Simulation summary

HSE06 gives the ordered In0.5Ga0.5P0.75As0.25(11-20) surface in P3m1 (4.0 Å thick) a surface energy of 0.45 J/m^2.
HSE06 predicts that the LaCu2Zn4(101) surface in I4/mmm (8.0 Å thick) (remark: doubtful: it includes the strain energy of another functional's geometry) has a surface energy of 1.30 J/m^2.
EAM (force field) gives the ordered W0.6Mo0.4(010) surface in Fmmm (4.5 Å thick) a surface energy of 2.40 J/m^2.
r2SCAN+rVV10 predicts that the TaPt2Ni(100) surface in Pmmn (8.8 Å thick) has a surface energy of 2.59 J/m^2.
HSE06 predicts that the LaYPS(11-20) surface in R3m (8.1 Å thick) (remark: doubtful: it includes the strain energy of another functional's geometry) has a surface energy of 1.28 J/m^2.
optB88-vdW predicts that the (100) surface of PdTi2Ge2 in P4/mbm (9.6 Å film) (remark: doubtful: it includes the strain energy of another functional's geometry) has a surface energy of 1.81 J/m^2.
vdW-DF2 gives the ordered Tl2S0.5Se0.5(010) surface in C2/m (6.5 Å thick) (remark: doubtful: it includes the strain energy of another functional's geometry) a surface energy of 0.25 J/m^2.
PBEsol gives the (0001) surface of Mg2PdAl in P63/mmc (8.6 Å film) a surface energy of 0.88 J/m^2.
PBEsol+SOC predicts that the (001) surface of USb in Fm-3m (15.2 Å film) has a surface energy of 0.87 J/m^2.
PET-OMat-S (machine-learned potential) gives the La2PdNiCu(010) surface in P21/m (8.3 Å thick) a surface energy of 0.95 J/m^2.
PBEsol predicts that the IrGeP(100) surface in Pmn21 (10.1 Å thick) has a surface energy of 1.82 J/m^2.
HSE06 gives the Sr3Au4Al2(010) surface in C2/m (4.6 Å thick) (remark: doubtful: it includes the strain energy of another functional's geometry) a surface energy of 0.78 J/m^2.
CHGNet 0.3.0 (machine-learned potential) gives the Ba3MnSb2O6(10-10) surface in P-3m1 (15.0 Å thick) a surface energy of 0.38 J/m^2.
r2SCAN predicts that the wurtzite cadmium telluride(10-10) surface (11.9 Å thick) has a surface energy of 0.24 J/m^2.
r2SCAN gives the RbKNaSb(110) surface in F-43m (11.5 Å thick) a surface energy of 0.30 J/m^2.
PET-OMAD-S (machine-learned potential) gives the L-Mg2NF(001) surface (10.0 Å thick) a surface energy of 0.90 J/m^2.